We ran DSH on K2NiF4-type dicalcium silicate in No. 139 and found that its theoretical lowest direct bandgap is 8.604 eV.
When gallium vanadate in No. 30 is calculated with PBEsol, the theoretical lowest direct bandgap is 2.023 eV.